DFT results

When I2 Mn1 (P-3m1) is calculated with vdW-DF-cx, the volume is 32.3 Å³/atom. When zinc-blende InSb (F-43m) is calculated with r2SCAN0, the TO phonon at Γ is 183 cm⁻¹. In the lab, InSb (F-43m) shows a zone-centre TO phonon of 179.8 cm⁻¹ (Raman).